## β-Ga2O3 (C2/m), As on O's site, charge 0, spin 1/2, on the O site with 3 Ga at a mean 1.91 Å, about Cs symmetry, nucleus: O with 3 Ga at 1.86 to 1.95 Å, 2.81 Å from the atom with the most spin, mean of 2 alike
HSE06 results
remark: this charge is never the stable one
integrated p spin density inside the atomic PAW sphere: 0.047 electrons

## (0001) surface of ruthenium with every fcc hollow occupied by one hydrogen atom, N atom (in C6H16N, which has no bond to the surface; bonded to H and 3 C) of reacted NEt3 (turned into C6H16N (with H from the slab, with no bond to the surface)), coverage 0.99 per nm²
r²SCAN on r²SCAN+rVV10 geometries results
remark: other products may be lower; the hole is probably overscreened in this small cell; a charge-transfer final state, so the main line may lie higher
Bader charge on core-ionised N, counting the hole's positive charge: -1.16 e
extra electrons in the adsorbate's Bader volumes with the core hole relative to the ground state (overestimate of charge transfer): 0.44

## zinc-blende AlAs (F-43m, no. 216), vacancy on the As sublattice, charge +1
HSE06 results
remark: a lower structure may have been missed; this charge state may not be the stable one
vacancy–Al distance (4 nearest Al atoms): 2.41 Å

## alpha-quartz SiO₂, selenium-for-oxygen substitution (Se_O), net spin 1 μB at charge +1 and 0 μB at charge 0
r2SCAN results
remark: this method missed its lab check
charge-state transition level (+1/0) referenced to the VBM: 1.31 eV
charge-state transition level (+1/0) under the CBM: 5.30 eV

## Ga on free-standing divacancy graphene, at its deepest site
r²SCAN+rVV10 results
magnitude of z relative to the sheet midplane: 0.02 Å
Bader charge of Ga: 1.29 e
local magnetic moment on the Ga atom from Hirshfeld partitioning: 0.00 μ_B
net spin moment: 0 μ_B
nearest-neighbour Ga–C distance: 1.94 Å

## SiO2 on Si(001) (model 4), O atom (bonded to 2 Si at 1.64 Å with an angle of 130°; 3.6 Å from the defect's centre; 1.2 Å into the amorphous SiO2 from the interface) at a Si dangling bond (backed by three Si, a model of the Pb1 centre) (charge 0; spin moment 1 μB; 0.8 Å into the Si from the interface) in a stack
PBEsol ΔSCF on HSE06 geometries results
remark: atoms' shifts narrowly missed their lab check; one small model of the interface
initial-state part of the defect-induced O 1s BE shift (same atom, with vs. without the defect): -0.01 eV
O 1s ΔBE, final-state part (with defect minus without, same atom): -0.02 eV

## low-density a-InGaZnO₄ (ρ = 4.75 g/cm³), O atom (bonded to 2 In and 2 Ga at 1.88 to 2.41 Å), defect-free, quenched sample 6
LAK on r²SCAN geometries results
remark: such values missed their lab check; a learned potential made the glass
NQCC C_Q for ¹⁷O: -3.03 MHz

## 3C-SiC (F-43m) with As on 0.926% of the Si sites (4.5×10²⁰ cm⁻³), periodic array of neutral dopants, at the undoped r2SCAN lattice, no spin-orbit coupling
LAK on r²SCAN geometries results
remark: not checked against measurements
number of conduction electrons per impurity atom: 1

## 2H-AlN, hafnium-for-aluminum substitution (Hf_Al), charge +1, atom: N with 3 Al at 1.91 Å and 1 Hf at 2.05 Å, 2.0 Å from the defect
r²SCAN ΔSCF results
remark: such values missed their lab check
ΔE_B(N 1s) relative to the perfect crystal: 0.76 eV
initial-state N 1s binding-energy shift with respect to the pristine crystal: 0.96 eV
final-state contribution to the N 1s core-level shift relative to the perfect crystal: -0.20 eV

## Rh_4 cluster on the clean TiC(100) surface, unreacted with the surface
RPBE results
remark: the same calculation in r2SCAN+rVV10 missed its lab check; rests on an intact structure that is metastable against reacting with the surface
energy of the heaped or upright form less the flat-lying form: 1.18 eV

## hydroxylated (-111) face of monoclinic-phase ZrO₂ bearing 4.5 bridging OH groups per square nanometer, O atom (bonded to H and C, and to Zr of the surface; donating an H bond to O) of intact adsorbed MeOH, coverage 0.75 per nm²
r²SCAN on r²SCAN+rVV10 geometries results
remark: a bond of the surface opens
ground-state partial charge on O from Bader analysis: -1.27 e
Bader charge on core-ionised O, counting the hole's positive charge: -0.76 e
extra electrons in the adsorbate's Bader volumes with the core hole relative to the ground state (overestimate of charge transfer): 0.23

## clean Cu(111) surface, reaction TaCl5 → TaCl4* + Cl* at a full inhibitor layer of aniline (bound by aniline → C6H6N* + ½ H2; 5.4 per nm²), less one molecule per cell,, 1.48 nm² cell, gas at 10 Pa
transition-state theory on rev-vdW-DF2//r²SCAN+rVV10 results
remark: not checked against measurements; from a constrained structure, not a true saddle; the top may be a constrained point on the way into the layer; with estimated vibrations
log k (base 10, k in s⁻¹) for the surface reaction from the adsorbed state at 400 °C: -4.1

## 4H-SiC (P6₃mc, no. 186), native silicon interstitial (Siᵢ), 4H polytype, charge +4, atom: Si with 4 C at 1.82 to 1.83 Å and 6 Si at 2.39 to 2.40 Å, part of the defect
r2SCAN results
ground-state q_Bader(Si): 2.90 e

## pseudomorphic Cu on bare TiN(111), ending in Ti
RPBE results
remark: the same calculation in r2SCAN+rVV10 missed its lab check on wetting; the slab's magnetism may be an artefact
wetting energy per atom for monolayer 1 (relative to unstrained bulk metal, negative if wetting is favorable): -0.33 eV
ΔE per atom for adding monolayer 2 from unstrained bulk metal: 0.22 eV
ΔE per atom for adding monolayer 3 from unstrained bulk metal: 0.25 eV
change in surface free energy from the first ML at 0 K, with the metal chemical potential set to the bulk metal: -0.69 J m-2
mean adatom binding energy in the first ML, gas-phase atom reference (positive = bound): 3.37 eV

## TaSi₂(10-12) surface (P6₄22, no. 181), outer planes as cut: Ta/Ta/Si/Si at depths of 0.0/0.4/0.5/0.8 Å
RPBE//rev-vdW-DF2 results
remark: not checked against measurements; the surface reconstructs far from this termination
specific surface energy (at mid-range chemical potentials): 2.53 J m-2

## gas-phase dissociation mmp → Me2CO + CH2OMe, parent molecule: 1-methoxy-2-methyl-2-propoxyl radical
ωB97M-V//ωB97X-D3(BJ) results
remark: not checked against measurements
BDE at 0 K: -0.03 eV